Calculated properties

aqueous conversion of [Bi(OH)3(H2O)] (seesaw, singlet) to [Bi(OH)3(H2O)2] (square pyramidal, singlet), H₂O(l) used to balance the equation by ωB97M-V/SMD//B3LYP-D4 with 12 explicit outer waters and a learned potential's vibrations (remark: not checked against measurements; unsure by about 10 kJ/mol) -> ΔG° at 25 °C 4.0 kJ mol⁻¹
wurtzite ZnO(0001) film sandwiched between two Pt(111) electrodes under short-circuit boundary conditions, ferroelectric: 8 cation layers, single domain, electrodes: FCC Pt strained to the ferroelectric, interfaces: abrupt by r2SCAN+rVV10 (remark: not checked against measurements; carriers spilled into the film in r2SCAN+rVV10, so barriers and fields reflect a pinned band edge, not the interface) -> internal electric field along the film normal (positive along the polarization) 3.5 MV/cm
e + Ru(O2CH)2 → O2CH + Ru(O2CH)+ + 2e (dissociative ionization, gas phase) by ωB97M-V//ωB97X-D3(BJ) (remark: not checked against measurements) -> thermochemical onset at 0 K 12.29 eV
SiOCH model surface of methylated a-SiO2 (2.8 Si-CH3/nm², 1.4 OH/nm²), tricarbonyl(trimethylenemethane)ruthenium adsorbed on a full inhibitor layer of butyltrihydroxysilane (bound by Si(nBu)(OH)3 → SiC4H11O3* + H*; 2.8 per nm²), less one molecule per cell,, 1.45 nm² periodic slab model by transition-state theory on optB88-vdW//r2SCAN+rVV10 (remark: not checked against measurements; one patch of a glass that a learned potential made; the slab may have a lower form; with estimated vibrations) -> Arrhenius parameter Ea of molecular desorption at 250 °C 0.88 eV, lg(k_des/s⁻¹), molecular desorption, T = 150 °C 7.0, lg(k_des/s⁻¹), molecular desorption, T = 250 °C 9.0, lg(k_des/s⁻¹), molecular desorption, T = 350 °C 10.4
clean Cu(111), surface Cu atom (bonded to 9 Cu, and to Fe of the adsorbate; 0.1 Å above the adsorbate-free surface's top heavy atom) beside reacted Fe(CO)5 (split into C4FeO4 (on Cu) and CO (on Cu)), 1.14 nm⁻² coverage by r2SCAN on r2SCAN+rVV10 geometries (remark: other products may be lower) -> Bader charge on Cu in the ground state 0.03 e, Bader charge on Cu in the core-hole state, including the charge of the hole 0.53 e
pristine α-Al2O3(0001), O atom (bonded to C, and to Al of the surface; accepting an H bond from O) of intact adsorbed hexafluoroacetylacetone (enol), 0.73 nm⁻² coverage by r2SCAN ΔSCF on r2SCAN+rVV10 geometries (remark: its lab check passed, but had no case like this; at best metastable, as a reacted form is lower; a bond of the surface opens) -> oxygen 1s ionisation energy referred to the adsorbate-free surface's vacuum level after calibration against a single measured line 537.40 eV, ΔBE(O 1s) vs. the substrate peak 2.06 eV, initial-state part of BE(O 1s) − BE(substrate O 1s) 1.52 eV, ΔBE_final(O 1s) vs. substrate peak 0.54 eV
otherwise clean Si(001)-2×1, with its top layer of Ge, reaction SiH2* → Si* + H2(g) (elimination from an adsorbed fragment; the group's H leaves with one of its own H atoms) bridging the two atoms of one dimer (Ge and Ge), 2.36 nm² cell by transition-state theory on RPBE//r2SCAN+rVV10 (remark: not checked against measurements; a higher saddle may lie on the way) -> log10 of k in 1/s for the activated step at a temperature of 400 °C 0.9, log10 of k in 1/s for the activated step at a temperature of 600 °C 3.7, log10 of k in 1/s for the activated step at a temperature of 800 °C 5.4, log10 of k in 1/s for the activated step at a temperature of 1000 °C 6.7
amorphous TiO2 with 4.1 OH per 100 Å² of surface, reaction [C6H6N]* + Ti(NMe2)4 → NMe2* + [C6H6N]Ti(NMe2)3 (Ti(NMe2)4 = tetrakis(dimethylamido)titanium) at a full inhibitor layer of aniline (bound by aniline + OH* → C6H6N* + H2O; 2.7 per nm²), less one molecule per cell,, 1.46 nm² slab cell, gas phase at 10 Pa by transition-state theory on optB88-vdW//r2SCAN+rVV10 (remark: not checked against measurements; one patch of a glass that a learned potential made; with estimated vibrations) -> activation energy from the local Arrhenius slope for gaseous product desorption at 250 °C 1.26 eV, log10(k_des/s⁻¹) of the gaseous product at 250 °C 8.1